{"formula": "Ca2LaBiO6", "sg": "R-3", "xc": "GGA-PBEsol", "remark": "doubtful", "hole mass (harmonic mean over directions) [m_e]": 2.777}
{"formula": "Cd4Al3GaAs4O4", "sg": "P1", "xc": "GGA-PBEsol", "remark": "doubtful: the gap is so narrow that the bands may be inverted", "mean electron effective mass [electron masses]": 0.07}
{"formula": "In2Al2SbAs3", "sg": "P-4m2", "case": "+0.75% uniaxial strain along [001]", "xc": "GGA-PBEsol", "volume [Å³ per atom]": 26.8}
{"formula": "WAlO4", "sg": "Cmmm", "case": "+1% biaxial strain in the (001) plane", "experiment": "unstrained WAlO4 (C2/m): density = 7.69 g/cm³ (single crystal)", "xc": "r²SCAN", "lattice constant a [Å]": 6.396, "lattice constant b [Å]": 6.702, "lattice constant c [Å]": 2.810, "density [g/cm³]": 7.577, "mean distance to the nearest neighbour [Å]": 1.909, "shortest distance from Al to its first shell of neighbours [Å]": 1.900}
{"formula": "Hf2Zr3MoN6", "sg": "P-62m", "xc": "GGA-PBEsol", "bulk modulus [GPa]": 280}
{"formula": "Hf2As3S", "sg": "P4mm", "xc": "DFT-LDA", "volume [Å³ per atom]": 17.6}
{"formula": "L12 tantalum trialuminide", "xc": "HSE", "density of states within about 0.2 eV of the Fermi level [states/eV per atom]": 0.474, "mean Fermi velocity [10⁵ m/s]": 6.172}
{"formula": "BaRuPb2O6", "sg": "R-3", "case": "on the lattice of CaRuPb2O6", "xc": "SevenNet-l3i5 (machine-learned potential)", "remark": "without LO-TO splitting", "highest zone-center phonon frequency [cm⁻¹]": 676}